DFT results

Task: estimate the r²SCAN result for In on Hf's site near the interface of amorphous HfO2 on amorphous InGaZnO4 (1.5 Å into the amorphous HfO2 from interface 1, at a site bonded to 6 O) (remark: one site in one model; a metastable level in HSE06; the same calculation in HSE06 missed its lab check).
Answer: 0/-1 trap level above the valence band edge of amorphous InGaZnO4 0.49 eV

Task: estimate the TASK result for V_O with 2 N substituting for 2 adjacent O, near the amorphous Al2O3/amorphous InGaZnO4 interface (in the amorphous Al2O3, 1.2 Å away from interface 1) (remark: one site in one model; a metastable level in HSE06; the defect moves or rebonds away from this site; includes a wider rearrangement of the stack; an unsure charge correction; the same calculation in HSE06 missed its lab check).
Answer: +4/+3 trap level above the valence band edge of amorphous InGaZnO4 1.14 eV

Q: What does TASK give for oxygen vacancy with incorporated nitrogen near the interface between amorphous SiO2 and the amorphous InGaZnO4 beneath it (in the amorphous SiO2, 5.6 Å away from interface 1) (remark: one site in one model; one charge is only metastable; the passivant doesn't stay bonded at the defect; includes a wider rearrangement of the stack; an unsure charge correction; the same calculation in HSE06 missed its lab check)?
A: The +4/+3 trap level above the valence band edge of amorphous InGaZnO4 is -0.77 eV.